{"compound": "rhombohedral Ca7O6S", "space_group": "R-3", "method": "DFT-r2SCAN", "energy of formation [eV/atom]": -3.0}